Simulation summary

ordered GeTe₀.₇₅Se₀.₂₅ in P2/c, (101̄) face, Ge₄Te₃Se termination above Ge₄Te₃Se, from the bulk band edges by HSE06 hybrid DFT -> ionisation energy 4.22 eV
Ta₂MoO₆ in C2/m, (100) face, Mo termination above O, from the bulk band edges by r2SCAN meta-GGA -> CBM depth below vacuum 3.63 eV
PdGeTe4 in P2/m by r²SCAN+rVV10 -> nearest-neighbour bond length d(Pd–Te) 2.72 Å, nearest-neighbour bond length d(Ge–Te) 2.84 Å
RbOH·H2O in Cmc21, O vacancy, site 4a at 0 0.47 0.1 by DD-RSH-CAM (remark: further charges may be stable) -> (2+/0) CTL above the VBM 5.39 eV, (2+/0) CTL below the CBM 3.79 eV
beta-K2CO3 in C2/c, interstitial Cu, in the growth that favours it most by r²SCAN with HSE06 band edges -> ΔE_f(q = +1) with the Fermi energy at the VBM 0.39 eV, ΔE_f(q = 0) with the Fermi energy at the VBM 4.32 eV, ΔE_f(q = -1) with the Fermi energy at the VBM 7.87 eV
delafossite CuAlO2 in R-3m, interstitial Al, in the growth that favours it most by r²SCAN with HSE06 band edges (remark: further charges may be stable) -> ΔE_f(q = +3) with the Fermi energy at the VBM 4.82 eV, ΔE_f(q = +2) with the Fermi energy at the VBM 5.54 eV, ΔE_f(q = +1) with the Fermi energy at the VBM 7.24 eV
CdSn₀.₃₅Ge₀.₆₅As₂ in I4̄2d, randomly mixed alloy by r²SCAN+rVV10 -> mean Sn–As NN distance 2.60 Å, mean Ge–As NN distance 2.45 Å
KBePO₄ in Pna2₁, point defect F(O), 4a (0.01, 0.59, 0.01), allowed μ_i giving the lowest defect ΔH_f by r²SCAN with HSE06 band edges -> ΔE_f(q = +1) with the Fermi energy at the VBM -2.48 eV, ΔE_f(q = 0) with the Fermi energy at the VBM 2.16 eV, ΔE_f(q = -1) with the Fermi energy at the VBM 6.24 eV